Simulation summary

low-density amorphous InGaZnO4 (5.24 g/cm³), Zn atom (bonded to 4 O at 1.91 to 2.22 Å), quenched, defect-free, sample ID 6 | r²SCAN with semicore states (remark: such values missed their lab check; a learned potential made the glass) | quadrupole coupling C_Q of ⁶⁷Zn 27.4 MHz
amorphous In-Ga-Zn-O (In:Ga:Zn = 3:1:2), Zn atom (bonded to 4 O; 3.67 Å from the defect) at an O vacancy holding one H (charge +1; as H on metal; the missing O was bonded to 3 In; nearest metals In at 2.1 Å, In at 2.2 Å, In at 2.6 Å, Zn at 3.3 Å and Zn at 3.5 Å) | HSE06 on r²SCAN geometries (remark: such values missed their lab check; a learned potential made the glass) | quadrupole coupling C_Q of ⁶⁷Zn -22.1 MHz
amorphous In-Zn oxide (In:Zn = 1:3), Zn atom (bonded to 4 O; 3.84 Å from the defect) at an O vacancy (charge 0; the missing O was bonded to 2 In and 2 Zn; nearest metals Zn at 1.6 Å, In at 2.0 Å, Zn at 2.2 Å, In at 2.6 Å and Zn at 2.7 Å) | HSE06 on r²SCAN geometries (remark: such values missed their lab check; a learned potential made the glass; it may ionize in a larger cell) | quadrupole coupling C_Q of ⁶⁷Zn 15.4 MHz
amorphous In-Ga-Zn-O (In:Ga:Zn = 1:1:4), Zn atom (bonded to 4 O at 1.94 to 2.01 Å), quenched, defect-free, sample ID 2 | DFT (r2SCAN) (remark: such values missed their lab check; a learned potential made the glass; the sign means little, as η is near 1) | quadrupole coupling C_Q of ⁶⁷Zn 14.4 MHz | field-gradient asymmetry η 0.97
amorphous indium zinc oxide with an atomic In:Zn ratio of 1:5, Zn atom (bonded to 4 O; to 5 O without the defect; 2.28 Å from the defect) at an O vacancy (charge 0; the missing O was bonded to 3 In and 2 Zn; nearest metals In at 1.5 Å, Zn at 2.2 Å, Zn at 2.3 Å, In at 2.6 Å and In at 2.6 Å) | HSE06 on r²SCAN geometries (remark: such values missed their lab check; a learned potential made the glass) | quadrupole coupling C_Q of ⁶⁷Zn 13.3 MHz
amorphous In-Ga-Zn-O (In:Ga:Zn = 5:1:6), Zn atom (bonded to 5 O; to 4 O without the defect; 3.92 Å from the defect) at interstitial H (charge -1; as a hydroxyl; nearest metals Zn at 2.4 Å, Zn at 2.5 Å, In at 2.6 Å, In at 2.6 Å and In at 3.1 Å) | LAK on r²SCAN geometries (remark: such values missed their lab check; a learned potential made the glass; it may ionize in a larger cell; metals trap two of the electrons, and in HSE06 such forms are almost never as stable as charge +1; includes a lasting rearrangement of the glass) | quadrupole coupling C_Q of ⁶⁷Zn 18.7 MHz
amorphous gallium zinc oxide with an atomic Ga:Zn ratio of 1:5, Zn atom (bonded to 4 O at 1.88 to 2.17 Å), quenched, defect-free, sample ID 1 | LAK on r²SCAN geometries (remark: such values missed their lab check; a learned potential made the glass) | quadrupole coupling C_Q of ⁶⁷Zn 27.8 MHz
amorphous In-Ga-Zn-O (In:Ga:Zn = 4:1:1), Zn atom (bonded to 4 O at 1.95 to 2.03 Å), quenched, defect-free, sample ID 2 | DFT (r2SCAN) (remark: such values missed their lab check; a learned potential made the glass) | quadrupole coupling C_Q of ⁶⁷Zn -16.2 MHz | field-gradient asymmetry η 0.43
amorphous In-Ga-Zn-O (In:Ga:Zn = 2:1:2), Zn atom (bonded to 4 O; to 5 O without the defect; 3.85 Å from the defect) at an O vacancy holding one H (charge -1; as H on metal; the missing O was bonded to 2 In and 2 Zn; nearest metals In at 2.2 Å, In at 2.2 Å, Zn at 2.5 Å, Zn at 2.9 Å and Zn at 3.0 Å) | HSE06 on r²SCAN geometries (remark: such values missed their lab check; a learned potential made the glass; it may ionize in a larger cell; metals trap two of the electrons, and in HSE06 such forms are almost never as stable as charge +1; includes a lasting rearrangement of the glass) | quadrupole coupling C_Q of ⁶⁷Zn 33.3 MHz
amorphous In-Ga-Zn oxide (In:Ga:Zn = 4:2:3), Zn atom (bonded to 3 O; to 4 O without the defect; 2.62 Å from the defect) at an O vacancy holding one H (charge +1; as H on metal; the missing O was bonded to 2 In and 2 Zn; nearest metals In at 2.0 Å, Zn at 2.2 Å, In at 2.3 Å, Zn at 2.6 Å and In at 3.4 Å) | HSE06 on r²SCAN geometries (remark: such values missed their lab check; a learned potential made the glass) | quadrupole coupling C_Q of ⁶⁷Zn 55.1 MHz
amorphous In-Ga-Zn-O (In:Ga:Zn = 3:1:1), Zn atom (bonded to 5 O at 1.90 to 2.40 Å), quenched, defect-free, sample ID 4 | HSE06 on r²SCAN geometries (remark: such values missed their lab check; a learned potential made the glass) | quadrupole coupling C_Q of ⁶⁷Zn 19.8 MHz
amorphous In-Ga-Zn-O (In:Ga:Zn = 2:1:1), Zn atom (bonded to 5 O; 2.62 Å from the defect) at an O vacancy holding one H (charge -1; as H on metal; the missing O was bonded to 1 In, 1 Ga and 1 Zn; nearest metals In at 2.2 Å, In at 2.6 Å, Ga at 3.3 Å, Zn at 3.6 Å and Ga at 3.8 Å) | LAK on r²SCAN geometries (remark: such values missed their lab check; a learned potential made the glass; it may ionize in a larger cell; metals trap two of the electrons, and in HSE06 such forms are almost never as stable as charge +1; includes a lasting rearrangement of the glass) | quadrupole coupling C_Q of ⁶⁷Zn 22.7 MHz
amorphous In-Zn oxide (In:Zn = 2:1), Zn atom (bonded to 4 O; 3.06 Å from the defect) at interstitial H (charge -1; as H on metal; nearest metals In at 1.8 Å, In at 2.1 Å, In at 2.7 Å, Zn at 3.1 Å and Zn at 3.4 Å) | LAK on r²SCAN geometries (remark: such values missed their lab check; a learned potential made the glass; usually not the lowest form at this charge) | quadrupole coupling C_Q of ⁶⁷Zn 20.5 MHz
amorphous Ga-Zn oxide (Ga:Zn = 2:1), Zn atom (bonded to 4 O; 3.98 Å from the defect) at an O vacancy holding one H (charge -1; as H on metal; the missing O was bonded to 2 Ga and 1 Zn; nearest metals Ga at 1.4 Å, Zn at 1.5 Å, Ga at 2.1 Å, Zn at 3.1 Å and Ga at 3.3 Å) | LAK on r²SCAN geometries (remark: such values missed their lab check; a learned potential made the glass; metals trap two of the electrons, and in HSE06 such forms are almost never as stable as charge +1) | quadrupole coupling C_Q of ⁶⁷Zn -20.0 MHz
amorphous indium zinc oxide with an atomic In:Zn ratio of 1:2, Zn atom (bonded to 4 O at 1.88 to 2.05 Å), quenched, defect-free, sample ID 2 | HSE06 on r²SCAN geometries (remark: such values missed their lab check; a learned potential made the glass) | quadrupole coupling C_Q of ⁶⁷Zn -27.8 MHz
amorphous In-Ga-Zn-O (In:Ga:Zn = 1:3:6), Zn atom (bonded to 4 O at 1.96 to 2.05 Å), quenched, defect-free, sample ID 1 | DFT (r2SCAN) (remark: such values missed their lab check; a learned potential made the glass) | quadrupole coupling C_Q of ⁶⁷Zn -18.4 MHz | field-gradient asymmetry η 0.38
amorphous In-Ga-Zn-O (In:Ga:Zn = 2:1:3), Zn atom (bonded to 4 O at 1.93 to 2.10 Å), quenched, defect-free, sample ID 2 | HSE06 on r²SCAN geometries (remark: such values missed their lab check; a learned potential made the glass; the sign means little, as η is near 1) | quadrupole coupling C_Q of ⁶⁷Zn -19.4 MHz
amorphous In-Ga-Zn-O (In:Ga:Zn = 3:2:1), Zn atom (bonded to 4 O and 1 H; to 5 O without the defect; 1.93 Å from the defect) at an O vacancy holding one H (charge +1; as H on metal; the missing O was bonded to 2 In and 1 Zn; nearest metals In at 1.9 Å, Zn at 2.3 Å, In at 2.6 Å, Ga at 2.9 Å and Ga at 3.3 Å) | LAK on r²SCAN geometries (remark: such values missed their lab check; a learned potential made the glass; includes a lasting rearrangement of the glass) | quadrupole coupling C_Q of ⁶⁷Zn 23.7 MHz
amorphous In-Ga-Zn-O (In:Ga:Zn = 1:3:2), Zn atom (neighbours O at 1.87, 1.97, 1.99 and 2.00 Å; nearest metal Zn at 3.08 Å; 2.41 Å from the defect) at interstitial H (charge +1; as a hydroxyl; nearest metals Zn at 2.4 Å, In at 2.4 Å, Zn at 2.5 Å, Zn at 2.7 Å and Zn at 2.7 Å) | DFT (r2SCAN) (remark: such values missed their lab check; a learned potential made the glass) | quadrupole coupling C_Q of ⁶⁷Zn 32.2 MHz | field-gradient asymmetry η 0.40
amorphous In-Ga-Zn-O (In:Ga:Zn = 1:1:2), Zn atom (bonded to 4 O at 1.91 to 2.10 Å), quenched, defect-free, sample ID 1 | r²SCAN with semicore states (remark: such values missed their lab check; a learned potential made the glass) | quadrupole coupling C_Q of ⁶⁷Zn 24.0 MHz
amorphous In-Ga-Zn-O (In:Ga:Zn = 1:2:1), Zn atom (bonded to 4 O; 3.94 Å from the defect) at an O vacancy holding one H (charge -1; as H on metal; the missing O was bonded to 3 Ga; nearest metals In at 1.6 Å, Zn at 1.7 Å, In at 2.6 Å, Ga at 2.7 Å and Zn at 3.9 Å) | LAK on r²SCAN geometries (remark: such values missed their lab check; a learned potential made the glass; metals trap two of the electrons, and in HSE06 such forms are almost never as stable as charge +1; the sign means little, as η is near 1) | quadrupole coupling C_Q of ⁶⁷Zn -23.8 MHz
amorphous Ga-Zn oxide (Ga:Zn = 1:1), Zn atom (bonded to 4 O; 3.78 Å from the defect) at interstitial H (charge -1; as H on metal; nearest metals Zn at 1.7 Å, Zn at 1.8 Å, Ga at 2.5 Å, Zn at 3.1 Å and Ga at 3.3 Å) | LAK on r²SCAN geometries (remark: such values missed their lab check; a learned potential made the glass; usually not the lowest form at this charge) | quadrupole coupling C_Q of ⁶⁷Zn 13.6 MHz
amorphous gallium zinc oxide with an atomic Ga:Zn ratio of 1:2, Zn atom (bonded to 4 O; 3.95 Å from the defect) at an O vacancy holding two H (charge 0; as two H on metals; the missing O was bonded to 2 Ga and 1 Zn; nearest metals Ga at 1.8 Å, Zn at 2.0 Å, Zn at 2.5 Å, Zn at 2.6 Å and Zn at 3.5 Å) | LAK on r²SCAN geometries (remark: such values missed their lab check; a learned potential made the glass; includes a lasting rearrangement of the glass) | quadrupole coupling C_Q of ⁶⁷Zn 19.8 MHz
amorphous In-Ga-Zn-O (In:Ga:Zn = 2:2:1), Zn atom (bonded to 4 O at 1.93 to 2.09 Å), quenched, defect-free, sample ID 7 | LAK on r²SCAN geometries (remark: such values missed their lab check; a learned potential made the glass) | quadrupole coupling C_Q of ⁶⁷Zn -19.0 MHz